Calculated properties

a collision-limit estimate on PBE0-D3(BJ) run on the gas-phase reaction Fe(tfac)2 → Fe(tfac) + tfac, tfac: trifluoroacetylacetonato (remark: not checked against measurements; a ground state's spin is unsure) finished: upper bound on log10(k∞/s⁻¹) at 200 °C = -34.4, upper bound on log10(k∞/s⁻¹) at 300 °C = -24.8, upper bound on log10(k∞/s⁻¹) at 400 °C = -18.0
a collision-limit estimate on ωB97M(2)//PBE0-D3(BJ) run on gas-phase reaction [Hf(NH2)4]2 → 2 Hf(NH2)4 (remark: not checked against measurements) finished: upper bound on log10(k∞/s⁻¹) at 200 °C = 1.6, upper bound on log10(k∞/s⁻¹) at 300 °C = 5.0, upper bound on log10(k∞/s⁻¹) at 400 °C = 7.4
a collision-limit estimate on CCSD(T)//PBE0-D3(BJ) run on gas-phase reaction AlCl3(CO) → AlCl3 + CO (remark: not checked against measurements; at the collision or kT/h limit) finished: upper bound on log10(k∞/s⁻¹) at 400 °C = 13.1
a collision-limit estimate on ωB97M-V//PBE0-D3(BJ) run on gas-phase reaction CoCp(CO)(PF3) → CoCp(PF3) + CO (remark: not checked against measurements; unsure, as CCSD(T) disagrees) finished: upper bound on log10(k∞/s⁻¹) at 200 °C = 5.8, upper bound on log10(k∞/s⁻¹) at 300 °C = 8.0, upper bound on log10(k∞/s⁻¹) at 400 °C = 9.6
a collision-limit estimate on ωB97M-V//PBE0-D3(BJ) run on gas-phase reaction W(PF3)3 → W(PF3)2 + PF3 (remark: not checked against measurements) finished: upper bound on log10(k∞/s⁻¹) at 200 °C = -7.6, upper bound on log10(k∞/s⁻¹) at 300 °C = -2.5, upper bound on log10(k∞/s⁻¹) at 400 °C = 1.0
a collision-limit estimate on PBE0-D3(BJ) run on the gas-phase reaction InH2(iBu) → InH2 + iBu (remark: not checked against measurements) finished: upper bound on log10(k∞/s⁻¹) at 200 °C = -8.0, upper bound on log10(k∞/s⁻¹) at 300 °C = -3.3, upper bound on log10(k∞/s⁻¹) at 400 °C = 0.0
a collision-limit estimate on PBE0-D3(BJ) run on gas-phase reaction Si(NMe2)(OMe)3 → Si(NMe2)(OMe)2 + OMe (remark: not checked against measurements) finished: upper bound on log10(k∞/s⁻¹) at 200 °C = -33.5, upper bound on log10(k∞/s⁻¹) at 300 °C = -24.3, upper bound on log10(k∞/s⁻¹) at 400 °C = -17.8
a collision-limit estimate on r²SCAN-D4//PBE0-D3(BJ) run on the gas-phase reaction Mn(tfac)2 → Mn(tfac) + tfac, tfac: trifluoroacetylacetonato (remark: not checked against measurements) finished: upper bound on log10(k∞/s⁻¹) at 200 °C = -28.2, upper bound on log10(k∞/s⁻¹) at 300 °C = -19.7, upper bound on log10(k∞/s⁻¹) at 400 °C = -13.7
a collision-limit estimate on r²SCAN-D4//PBE0-D3(BJ) run on the gas-phase reaction InH2(SiH3) → InH(SiH3) + H (remark: not checked against measurements) finished: upper bound on log10(k∞/s⁻¹) at 200 °C = -15.3, upper bound on log10(k∞/s⁻¹) at 300 °C = -9.9, upper bound on log10(k∞/s⁻¹) at 400 °C = -6.0
a collision-limit estimate on ωB97M(2)//PBE0-D3(BJ) run on the gas-phase reaction CH3 → CH2 + H (remark: not checked against measurements) finished: upper bound on log10(k∞/s⁻¹) at 200 °C = -34.0, upper bound on log10(k∞/s⁻¹) at 300 °C = -25.1, upper bound on log10(k∞/s⁻¹) at 400 °C = -18.9
a collision-limit estimate on r²SCAN-D4//PBE0-D3(BJ) run on gas-phase reaction TaCl(NH2)4 → Ta(NH2)4 + Cl (remark: not checked against measurements) finished: upper bound on log10(k∞/s⁻¹) at 200 °C = -31.8, upper bound on log10(k∞/s⁻¹) at 300 °C = -23.3, upper bound on log10(k∞/s⁻¹) at 400 °C = -17.3
a collision-limit estimate on ωB97M(2)//PBE0-D3(BJ) run on the gas-phase reaction [BeBr2]2 → 2 BeBr2 (remark: not checked against measurements) finished: upper bound on log10(k∞/s⁻¹) at 200 °C = 6.4, upper bound on log10(k∞/s⁻¹) at 300 °C = 8.3, upper bound on log10(k∞/s⁻¹) at 400 °C = 9.6
a collision-limit estimate on PBE0-D3(BJ) run on the gas-phase reaction BMe3(NH3) → BMe3 + NH3 (remark: not checked against measurements) finished: upper bound on log10(k∞/s⁻¹) at 200 °C = 12.1
a collision-limit estimate on ωB97M-V//PBE0-D3(BJ) run on gas-phase reaction ZrCp2Cl2 → ZrCp2Cl + Cl (remark: not checked against measurements) finished: upper bound on log10(k∞/s⁻¹) at 200 °C = -29.6, upper bound on log10(k∞/s⁻¹) at 300 °C = -21.4, upper bound on log10(k∞/s⁻¹) at 400 °C = -15.7
a collision-limit estimate on ωB97M-V//PBE0-D3(BJ) run on gas-phase reaction AuMe(PMe3) → AuMe + PMe3 (remark: not checked against measurements) finished: upper bound on log10(k∞/s⁻¹) at 200 °C = -3.5, upper bound on log10(k∞/s⁻¹) at 300 °C = 0.2, upper bound on log10(k∞/s⁻¹) at 400 °C = 2.8
a collision-limit estimate on ωB97M-V//PBE0-D3(BJ) run on gas-phase reaction AlF3(NH3) → AlF3 + NH3 (remark: not checked against measurements) finished: upper bound on log10(k∞/s⁻¹) at 200 °C = -1.0, upper bound on log10(k∞/s⁻¹) at 300 °C = 2.1, upper bound on log10(k∞/s⁻¹) at 400 °C = 4.3
a collision-limit estimate on PBE0-D3(BJ) run on gas-phase reaction GeH3Et → GeH2Et + H (remark: not checked against measurements) finished: upper bound on log10(k∞/s⁻¹) at 200 °C = -20.8, upper bound on log10(k∞/s⁻¹) at 300 °C = -14.3, upper bound on log10(k∞/s⁻¹) at 400 °C = -9.6
a collision-limit estimate on r²SCAN-D4//PBE0-D3(BJ) run on gas-phase reaction BiF → Bi + F (remark: not checked against measurements; spin-orbit coupling is treated only roughly) finished: upper bound on log10(k∞/s⁻¹) at 200 °C = -27.0, upper bound on log10(k∞/s⁻¹) at 300 °C = -19.6, upper bound on log10(k∞/s⁻¹) at 400 °C = -14.4
a collision-limit estimate on ωB97M-V//PBE0-D3(BJ) run on gas-phase reaction Ta(iBu)Cl4 → TaCl4 + iBu (remark: not checked against measurements) finished: upper bound on log10(k∞/s⁻¹) at 200 °C = -3.1, upper bound on log10(k∞/s⁻¹) at 300 °C = 0.9, upper bound on log10(k∞/s⁻¹) at 400 °C = 3.8
a collision-limit estimate on ωB97M-V//PBE0-D3(BJ) run on gas-phase reaction AlMe2I → AlMe2 + I (remark: not checked against measurements) finished: upper bound on log10(k∞/s⁻¹) at 200 °C = -23.6, upper bound on log10(k∞/s⁻¹) at 300 °C = -16.7, upper bound on log10(k∞/s⁻¹) at 400 °C = -11.8
a collision-limit estimate on ωB97M(2)//PBE0-D3(BJ) run on gas-phase reaction MoCpH(CO)3 → MoH(CO)3 + Cp (remark: not checked against measurements; far from the other functionals) finished: upper bound on log10(k∞/s⁻¹) at 200 °C = -37.9, upper bound on log10(k∞/s⁻¹) at 300 °C = -27.6, upper bound on log10(k∞/s⁻¹) at 400 °C = -20.4
a collision-limit estimate on ωB97M-V//PBE0-D3(BJ) run on the gas-phase reaction Sc(NEtMe)3 → Sc(NEtMe)2 + NEtMe (remark: not checked against measurements) finished: upper bound on log10(k∞/s⁻¹) at 200 °C = -19.9, upper bound on log10(k∞/s⁻¹) at 300 °C = -12.8, upper bound on log10(k∞/s⁻¹) at 400 °C = -7.9
a collision-limit estimate on ωB97M(2)//PBE0-D3(BJ) run on gas-phase reaction MnCp(CO)2(NCMe) → MnCp(CO)2 + MeCN, NCMe: acetonitrile (remark: not checked against measurements; far from the other functionals; a ground state's spin is unsure) finished: upper bound on log10(k∞/s⁻¹) at 200 °C = -3.7, upper bound on log10(k∞/s⁻¹) at 300 °C = 0.2, upper bound on log10(k∞/s⁻¹) at 400 °C = 3.0
a collision-limit estimate on r²SCAN-D4//PBE0-D3(BJ) run on gas-phase reaction Mg(acac)2(PMe3) → Mg(acac)2 + PMe3, acac: acetylacetonato (remark: not checked against measurements) finished: upper bound on log10(k∞/s⁻¹) at 200 °C = 12.9
a collision-limit estimate on r²SCAN-D4//PBE0-D3(BJ) run on gas-phase reaction Fe(iPr-fmd)3 → Fe(iPr-fmd)2 + iPr-fmd, iPr-fmd: N,N'-diisopropylformamidinato (remark: not checked against measurements; a ground state's spin is unsure) finished: upper bound on log10(k∞/s⁻¹) at 200 °C = -0.6, upper bound on log10(k∞/s⁻¹) at 300 °C = 3.4, upper bound on log10(k∞/s⁻¹) at 400 °C = 6.2
a collision-limit estimate on PBE0-D3(BJ) run on gas-phase reaction GeF4(NH2Me) → GeF4 + MeNH2 (remark: not checked against measurements) finished: upper bound on log10(k∞/s⁻¹) at 200 °C = 8.4, upper bound on log10(k∞/s⁻¹) at 300 °C = 10.0, upper bound on log10(k∞/s⁻¹) at 400 °C = 11.1
a collision-limit estimate on ωB97M(2)//PBE0-D3(BJ) run on gas-phase reaction PtF6 → PtF5 + F (remark: not checked against measurements; the functionals disagree widely; spin-orbit coupling is treated only roughly) finished: upper bound on log10(k∞/s⁻¹) at 200 °C = -3.4, upper bound on log10(k∞/s⁻¹) at 300 °C = 0.4, upper bound on log10(k∞/s⁻¹) at 400 °C = 3.0
a collision-limit estimate on r²SCAN-D4//PBE0-D3(BJ) run on gas-phase reaction [Sc(OtBu)3]2 → 2 Sc(OtBu)3 (remark: not checked against measurements) finished: upper bound on log10(k∞/s⁻¹) at 200 °C = -7.4, upper bound on log10(k∞/s⁻¹) at 300 °C = -1.9, upper bound on log10(k∞/s⁻¹) at 400 °C = 2.0
a collision-limit estimate on ωB97M-V//PBE0-D3(BJ) run on the gas-phase reaction In(OEt)3 → In(OEt)2 + OEt (remark: not checked against measurements) finished: upper bound on log10(k∞/s⁻¹) at 200 °C = -11.6, upper bound on log10(k∞/s⁻¹) at 300 °C = -6.0, upper bound on log10(k∞/s⁻¹) at 400 °C = -2.1
a collision-limit estimate on ωB97M-V//PBE0-D3(BJ) run on gas-phase reaction Hf(NH2)(OMe)3 → Hf(NH2)(OMe)2 + OMe (remark: not checked against measurements) finished: upper bound on log10(k∞/s⁻¹) at 200 °C = -34.6, upper bound on log10(k∞/s⁻¹) at 300 °C = -25.2, upper bound on log10(k∞/s⁻¹) at 400 °C = -18.6
a collision-limit estimate on ωB97M(2)//PBE0-D3(BJ) run on gas-phase reaction ReF4 → ReF3 + F (remark: not checked against measurements) finished: upper bound on log10(k∞/s⁻¹) at 200 °C = -32.7, upper bound on log10(k∞/s⁻¹) at 300 °C = -24.0, upper bound on log10(k∞/s⁻¹) at 400 °C = -17.9
a collision-limit estimate on ωB97M-V//PBE0-D3(BJ) run on gas-phase reaction [ZnCl(OAc)]2 → 2 ZnCl(OAc) (remark: not checked against measurements) finished: upper bound on log10(k∞/s⁻¹) at 200 °C = 6.8, upper bound on log10(k∞/s⁻¹) at 300 °C = 9.0, upper bound on log10(k∞/s⁻¹) at 400 °C = 10.5